## wurtzite AlN (space group P63mc), Ti_Al defect, electrically neutral, paramagnetic with 1 unpaired e⁻
r²SCAN results
Ti off-site displacement Δr: 0.12 Å

## zinc-blende GaP, Ti_Ga defect, charge state +1
r²SCAN results
Ti off-site displacement Δr: 0.00 Å

## zinc-blende InP, Ti_In defect, charge state +1
r²SCAN results
Ti off-site displacement Δr: 0.01 Å

## Ge-I, Ti_Ge defect, neutral charge state
r²SCAN results
Ti off-site displacement Δr: 0.00 Å